Computed values

formula  space group  case  functional  remark  result
Mg2ScAg3  P4/mmm  -  PBEsol  -  electronic density of states near the Fermi level (within about 0.4 eV) 0.515 states/eV per atom; highest zone-center phonon frequency of the computed cell 248.0 cm^-1
ordered Nb₀.₅Ta₀.₅Al₅  P312  -  LDA+SOC  -  electronic density of states near the Fermi level (within about 0.4 eV) 0.549 states/eV per atom
AuPt₂Mg₃  P4/mmm  -  r2SCAN+SOC  -  electronic density of states near the Fermi level (within about 0.4 eV) 0.242 states/eV per atom
V5Co  P2/m  -  PBEsol  -  electronic density of states near the Fermi level (within about 0.4 eV) 1.107 states/eV per atom
MoW₅N₆  P3m1  -  HSE06  -  electronic density of states near the Fermi level (within about 0.4 eV) 0.545 states/eV per atom
MnTi₇Ge₄  C2/m  +1.6% biaxial strain in (001), no Poisson relaxation  LDA  -  electronic density of states near the Fermi level (within about 0.4 eV) 0.760 states/eV per atom
Cr3Si-type PtTa₃  -  -  BEEF-vdW  doubtful: the average over energy may be far from the value at the Fermi level itself, and can even change the other way  electronic density of states near the Fermi level (within about 0.4 eV) 1.020 states/eV per atom
AuCaSb  Amm2  -  SOGGA11  -  electronic density of states near the Fermi level (within about 0.4 eV) 0.296 states/eV per atom
Ag₃CuNb₈  I4mm  -  r²SCAN  -  electronic density of states near the Fermi level (within about 0.4 eV) 0.787 states/eV per atom; VRH shear modulus G 28.28 GPa; VRH Young's modulus 80.22 GPa; highest zone-center phonon frequency of the computed cell 236.6 cm^-1; ΔE_mix vs. P4/nmm Nb₂Cu and P4/nmm Nb₂Ag 13.62 meV atom⁻¹; VRH Poisson's ratio 0.418
PbGe₃Te₈  P422  -  r2SCAN+SOC  -  electronic density of states near the Fermi level (within about 0.4 eV) 0.228 states/eV per atom
HfPtZn  P21/m  -  PBEsol  -  electronic density of states near the Fermi level (within about 0.4 eV) 0.442 states/eV per atom
AlB2-type TiB₂  -  -  TPSS  -  electronic density of states near the Fermi level (within about 0.4 eV) 0.139 states/eV per atom
MgSi  Pnma  -  LAK  -  electronic density of states near the Fermi level (within about 0.4 eV) 0.236 states/eV per atom
MgMn2O3  Immm  -  LDA  not the ground state  electronic density of states near the Fermi level (within about 0.4 eV) 0.214 states/eV per atom; near-E_F spin polarization 34.47 %; highest spin magnetic moment among all atomic sites 4.710 μB
BiTi₄Hf₄AsSb₂  Amm2  -  revTPSS  -  electronic density of states near the Fermi level (within about 0.4 eV) 0.674 states/eV per atom
WPbO₃  Pm3̄m  -  MS0  -  electronic density of states near the Fermi level (within about 0.4 eV) 0.414 states/eV per atom
NiCoTa  Imma  -  PBEsol  -  electronic density of states near the Fermi level (within about 0.4 eV) 1.216 states/eV per atom; VRH shear modulus G 126.7 GPa; VRH Young's modulus 327.8 GPa; highest zone-center phonon frequency of the computed cell 404.4 cm^-1; VRH Poisson's ratio 0.293; polycrystalline P-wave velocity 5.684 km s⁻¹
HfGeSe₄  I4₁/a  uniaxial [100] strain of +1.2%  PBEsol  -  electronic density of states near the Fermi level (within about 0.4 eV) 0.290 states/eV per atom; strain energy per atom 0.879 meV atom⁻¹; uniaxial stress σ (positive in tension) 1.008 GPa
SnNi  P6₃/mmc  -  r²SCAN  -  electronic density of states near the Fermi level (within about 0.4 eV) 0.489 states/eV per atom; highest zone-center phonon frequency of the computed cell 259.0 cm^-1
AuAgRh₂Hf₈  I4/mmm  -3% biaxial strain parallel to (110)  r2SCAN-L  -  electronic density of states near the Fermi level (within about 0.4 eV) 0.600 states/eV per atom; strain energy per atom 25.57 meV atom⁻¹; average in-plane stress (σ_xx + σ_yy)/2 (tensile > 0) -6.746 GPa
W₄SnS₃Se₇  P3m1  using the SnPt₄S₃Se₇ cell parameters  LDA  doubtful: it relaxed to a cell whose proportions differ from the given one's by over 8%  electronic density of states near the Fermi level (within about 0.4 eV) 0.695 states/eV per atom
Ta₂Fe₂TeSe₅  Pm  -  r²SCAN  not the ground state  electronic density of states near the Fermi level (within about 0.4 eV) 0.329 states/eV per atom; near-E_F spin polarization -54.80 %; highest spin magnetic moment among all atomic sites 2.977 μB
L12 TiAl3  Pm-3m  -  HSE06  -  electronic density of states near the Fermi level (within about 0.4 eV) 0.424 states/eV per atom
Nb₇Hf₂  C2/m  -  PBEsol  -  electronic density of states near the Fermi level (within about 0.4 eV) 1.367 states/eV per atom; VRH shear modulus G 37.27 GPa; VRH Young's modulus 103.8 GPa; highest zone-center phonon frequency of the computed cell 189.2 cm^-1; VRH Poisson's ratio 0.392; polycrystalline P-wave velocity 4.545 km s⁻¹
MnPt5  P2/m  -  vdW-DF-cx  -  electronic density of states near the Fermi level (within about 0.4 eV) 0.999 states/eV per atom; near-E_F spin polarization 21.52 %; highest spin magnetic moment among all atomic sites 3.868 μB
VNbHfN₃  P312  -  r2SCAN+rVV10  -  electronic density of states near the Fermi level (within about 0.4 eV) 0.315 states/eV per atom; near-E_F spin polarization -43.95 %; highest spin magnetic moment among all atomic sites 1.539 μB
RuNb₂  Fmmm  -  r2SCAN+D3(BJ)+SOC  -  electronic density of states near the Fermi level (within about 0.4 eV) 0.827 states/eV per atom
HgCd₃Sb₄As₂P₂  Cm  -  AM05  -  electronic density of states near the Fermi level (within about 0.4 eV) 0.377 states/eV per atom
V₄TiZr₃Ge₄  I4mm  -  PBEsol  -  electronic density of states near the Fermi level (within about 0.4 eV) 0.528 states/eV per atom; VRH shear modulus G 69.38 GPa; VRH Young's modulus 182.0 GPa; elastic stiffness coefficient c11 347.8 GPa; elastic stiffness coefficient c12 34.81 GPa; elastic stiffness coefficient c13 92.07 GPa
Ti₅S₂Se₆Te₂  P3m1  +1% biaxial strain parallel to (0001)  vdW-DF3-opt2  -  electronic density of states near the Fermi level (within about 0.4 eV) 0.461 states/eV per atom; strain energy per atom 1.711 meV atom⁻¹; average in-plane stress (σ_xx + σ_yy)/2 (tensile > 0) 1.214 GPa
Au₈FeMnSc₂  I4/mmm  -  PBEsol  -  electronic density of states near the Fermi level (within about 0.4 eV) 0.533 states/eV per atom; near-E_F spin polarization -30.86 %; VRH shear modulus G 39.23 GPa; VRH Young's modulus 108.1 GPa; highest zone-center phonon frequency of the computed cell 255.9 cm^-1; highest spin magnetic moment among all atomic sites 3.951 μB
PtSnHf₂Se₈  P2/m  uniaxial [100] strain of -2.4%  SCAN+rVV10  -  electronic density of states near the Fermi level (within about 0.4 eV) 0.198 states/eV per atom